PET-OMat-S (machine-learned potential) run on monoclinic ordered Zn0.5Cd0.5P2 (Pc) finished: volume = 22.0 Å³ per atom